Computed values

1. step NiCl* + H* → Ni* + HCl* on the Al/Ni-terminated NiAl(110) surface: optB88-vdW//rev-vdW-DF2 (remark: this method puts whole depositions too far uphill) reaction energy E_rxn, non-interacting separate adsorbates 1.49 eV
2. O vacancy in amorphous In–Ga–O with a cation ratio In:Ga of 1:1, number of atoms: 180, sample index: 3, Fermi level: CBM, reference: ½O2: r2SCAN (remark: a learned potential made the glass; not checked against measurements; corrected for the glass's own relaxation) combined formation (lowest) and long-range migration energy, E_f + Eb, in the +2 charge state 3.37 eV
3. outward diffusion of Cl at the Si-terminated NiSi2(111) surface, 2.0 Cl atoms/nm², from its most stable site 2.58 to 5.16 Å deep to that up to 2.58 Å deep: RPBE on rescaled rev-vdW-DF2 geometries (remark: not checked against measurements; a whole plane shifted sideways, so it may depend on the slab's size) overall classical barrier height (ZPE excluded) 0.31 eV
4. (Ca, Nb)-codoped t-ZrO2 (P42/nmc) with dopants on 3.12% and 6.25% of cation sites, respectively, cell and ions relaxed to zero stress, single Zr29Nb2CaO64 SQS cell: PBEsol (remark: not checked against measurements) shortest axis of the pseudocubic unit cell 5.076 Å, intermediate pseudo-cubic cell parameter 5.076 Å, largest pseudocubic lattice parameter 5.172 Å
5. the reaction MoOCl4* → MoOCl3* + Cl* on Si-terminated tetragonal MoSi2(112) precovered with 19.4 Mo per nm², 1.24 nm² cell: rev-vdW-DF2 (remark: this method missed its lab check on clean surfaces' barriers; the saddle has no imaginary mode on a rigid slab; an earlier saddle may be higher) ETS − E(gas-phase reactant) -7.70 eV
6. rutile SnO2 (P42/mnm), Mg on Sn's site, charge -1, spin 1/2, about Cs symmetry, nucleus: Sn with 6 O at 2.06 to 2.07 Å, 4.82 Å from the atom with the most spin, mean of 2 alike: HSE06 net spin within the atom's Voronoi cell 0.000 electrons
7. gaseous CF3SH, name: trifluoromethanethiol: ωB97M-V without VV10//ωB97X-D3(BJ) dipole moment 1.53 D
8. reaction [CH3][N]1[SiH]2[N]([CH3])[C]12[CH3]* → cyclo[C(CH3)(NCH3)N(CH3)SiH]* on Ir(111): harmonic transition-state theory on r2SCAN+rVV10//rev-vdW-DF2 (remark: the same calculation in rev-vdW-DF2 missed its lab check on barriers; a bond is so stretched that an adsorbate may be little more than its pieces; it probably has a faster way to split; further bonds break past the saddle) log10 kb(300 °C) in s⁻¹, backward reaction 12.9